Calculated properties

compound, symmetry, case, method, remark, result
adsorbed AlI3 on Al/Co-terminated CoAl(110), -, -, detailed balance with unit sticking on optB88-vdW//rev-vdW-DF2, the same calculation in rev-vdW-DF2 missed its lab check on binding energies; an adsorbate has partly split, log10(kd/s⁻¹) for desorption at 200 °C -17.4; log10(kd/s⁻¹) for desorption at 300 °C -11.4; log10(kd/s⁻¹) for desorption at 400 °C -7.2
hydroxyl-covered (0001) face of alpha-Al2O3 bearing 15.3 bridged OH groups per square nanometre, -, "Hf atom (in C12H30HfN3; bonded to 3 N, and to 3 O of the surface) of the adsorbed product of the step O-H* + Hf(NEt2)4 → O-Hf(NEt2)3* + HNEt2, adsorption density 0.73 nm⁻²", r²SCAN ΔSCF on r²SCAN+rVV10 geometries, "its lab check passed, but had no case like this; its calibration, in a metal, may not carry over; the product may have lower forms; less sure for a transition metal in a compound", binding energy Eb of the hafnium 4f7/2 level with respect to the vacuum level of the surface without adsorbates (calibrated to one measured line) 19.47 eV
non-crystalline SiOₓ of composition x = 1.5 (Si44O66 cell), -, "reaction Si-Si + H2O → Si-OH + H-Si of one molecule with one Si-Si bond, at one 2.41 Å bond picked for a low transition state, with the attacked Si bonded to 2 O and 2 Si, and the leaving Si to 4 Si at angles of 97°, 118° and 121° to the bond", r²SCAN+rVV10, this method missed its lab check on reaction energies; the glass is a bond-switching model, "ΔGr (T = 25 °C, pi = 1 bar for every gas) 0.14 eV; ΔGr (T = 400 °C, pi = 1 bar for every gas) 0.77 eV; ΔGr (T = 900 °C, pi = 1 bar for every gas) 1.57 eV"
β-Si3N4(0001) with 6.0 surface NH2 and 6.0 surface NH species per square nanometre, -, "reaction N-H* + ZrCl4 → N-ZrCl3* + HCl (first ligand exchange), 1.50 nm² surface cell", transition-state theory on HSE06-D3(BJ)//r²SCAN+rVV10, r2SCAN+rVV10 missed its lab check on barriers; a higher saddle may lie on the way; other bonds change too; the products lie above the transition state, "log₁₀ of the first-order rate constant for reaction from the adsorbed state, in s⁻¹, at 100 °C -1.3; log₁₀ of the first-order rate constant for reaction from the adsorbed state, in s⁻¹, at 200 °C 1.8; log₁₀ of the first-order rate constant for reaction from the adsorbed state, in s⁻¹, at 300 °C 3.8; log₁₀ of the first-order rate constant for reaction from the adsorbed state, in s⁻¹, at 400 °C 5.2"
amorphous SiO2 with 4.1 OH per nm², -, "reaction [C5H13O2Si]* + Ru(tmm)(CO)3 → [C5H13O2Si]Ru(tmm)(CO)2* + CO (Ru(tmm)(CO)3 = tricarbonyl(trimethylenemethane)ruthenium) at a full inhibitor layer of trimethoxy(propyl)silane (bound by Si(nPr)(OMe)3 + H* → SiC5H13O2* + CH4O; 2.8 per nm²), less one molecule per cell,, 1.45 nm² cell", r²SCAN+rVV10, an unconfirmed saddle; one patch of a glass that a learned potential made; the slab has a lower form, reacting Ru-O distance at the transition state 2.74 angstrom; reacting Ru-C distance at the transition state 2.72 angstrom
HfO2, Pca21, Cu on Hf's site, DD-RSH-CAM, the carriers may be the host's own; a charge may not be stable; a further charge may be stable; this method missed its lab check, most positive thermodynamically stable charge state 4 e
tetragonal (P42/nmc) ZrO2 doped with 6.25 at.% Ce (cation basis), -, "Zr30Ce2O64 SQS supercell, one configuration, matched to the polar phase's (111) plane at +3% biaxial strain, own lowest-energy orientation", GGA-PBEsol, "the same calculation in r2SCAN+rVV10 missed its lab check; the tetragonal cell is distorted, and is tetragonal only on average", energy relative to the polar o-phase (Pca2_1) film -5.5 meV per formula unit
alpha-quartz GeO2, -, "V_O-V_O complex, charge -1, spin 1/2, about C2 symmetry, nucleus: O with 2 Ge at 1.72 to 1.82 Å, 3.78 Å from the atom with the most spin, mean of 2 alike", HSE, -, Np↑ − Np↓ in the atom's PAW sphere 0.018 electrons
rock salt AlN with Ca on 16.7% of the cation sites and Ti on 16.7% of the cation sites, -, "stress-free, one quasi-random Al32Ca8Ti8N48 cell", r²SCAN+rVV10, -, mean net Bader charge of Al 2.52 e; mean net Bader charge of Ti 2.06 e; mean net Bader charge of Ca 1.38 e; mean net Bader charge of N -2.25 e
O-vacancy defect near the interface of an amorphous La2O3 film on amorphous HfO2, -, "at a depth of 3.5 Å in amorphous La2O3 from interface 2, 4-fold coordinated by La", TASK, one site in one model; the glass itself may hold the carrier; includes a wider rearrangement of the stack; not converged with the cell's size; the same calculation in HSE06 missed its lab check, (+1/0) charge transition level above the VBM of amorphous La2O3 4.49 eV
amorphous InGaZnO4 (cooled at 270 K/ps), -, "Ga atom (with a share of the trapped electrons; neighbours O at 1.84, 1.88 and 1.97 Å; nearest metal Zn at 2.52 Å; 1.47 Å from the defect) at an O vacancy (charge 0; the missing O was bonded to 1 Ga and 2 Zn; nearest metals Ga at 1.5 Å, Zn at 1.7 Å, Zn at 1.9 Å, Ga at 2.7 Å and Ga at 2.7 Å)", HSE06 ΔSCF on r²SCAN geometries, not checked against measurements; a learned potential made the glass; includes a lasting rearrangement of the glass, XPS chemical shift ΔEb of the Ga 2p level relative to its mean in the defect-free film -0.21 eV
bare TiN(100), -, "reaction [C4H9S]* + ZrCl4 → Cl* + [C4H9S]ZrCl3* at a full inhibitor layer of butanethiol (bound by BuSH → C4H9S* + ½ H2; 5.6 per nm²), less one molecule per cell,, 1.78 nm² cell, gas at 10 Pa", transition-state theory on rev-vdW-DF2//r²SCAN+rVV10, "not checked against measurements; from a constrained structure, not a true saddle; in the adsorbed product the ligand only bridges to the surface; other bonds change too; the reference layer relaxed to a lower form; with estimated vibrations", log10(k_rev/s⁻¹) at 250 °C -3.5